First-principles data

Within HSE06+D3(BJ), GaAlTe₃ (No. 36) is found to have a volume of 27.4 Å³ per atom.

Lu₃AlN (No. 221) was studied in DFT (LDA), where its volume equals 18.6 Å³ per atom.

NbVFe₂Sb₂ (No. 115) was studied in MS-B86bl, where its volume equals 16.6 Å³ per atom.

Within MACE-MPA-0 (machine-learned potential), ZrNbRuC (No. 186) is found to have a volume of 14.9 Å³ per atom.